transition-state theory on r2SCAN+rVV10 (no better than guessing on published processes) run on bare Ru(0001) versus methylated amorphous SiO2 (a model of SiOCH), with 2.8 Si-CH3 and 1.4 OH per nm², initial uptake of bis(cyclopentadienyl)ruthenium after the inhibitor bis(dimethylamino)dimethylsilane (100 Pa; a layer with a one-molecule gap in each cell wherever it stays, which leaves SiOCH with none), precursor at 10 Pa (remark: this method missed its lab check on sticking probabilities; first steps on ideal surfaces, not a film's selectivity; one patch of a glass that a learned potential made; the slab may have a lower form; this approach missed its lab check on selectivity; uptake on Ru(0001) is rough; uptake on SiOCH may be too low) finished: log10 of the uptake selectivity for Ru(0001) over SiOCH (ratio of rates) at 150 °C = 23.9, log10 of the uptake selectivity for Ru(0001) over SiOCH (ratio of rates) at 250 °C = 19.2, log10 of the uptake selectivity for Ru(0001) over SiOCH (ratio of rates) at 350 °C = 16.1